Computed values

| Compound | Space group | System | Theory | Result |
|---|---|---|---|---|
| monoclinic MgCd₃ZnTe₅ | Cm, #8 | neutral Cd vacancy (site 2 of 3), cell size N_atoms = 30 | PBEsol | mean outward displacement of first-shell atoms from the defect site -0.303 Å; maximum atomic displacement in the host lattice 0.337 Å |
| orthorhombic Hf₂Ti₂NbN₅ | Imm2, #44 | - | PBE | density of states within about 0.2 eV of the Fermi energy 0.424 states/eV per atom |
| α-LiAlO₂ | - | - | PBE | computed energy band gap 6.13 eV |
| W | - | (110) film, about 11 Å thick, with Ta for the outermost W | WC | density of states within about 0.2 eV of the Fermi energy 0.591 states/eV per atom |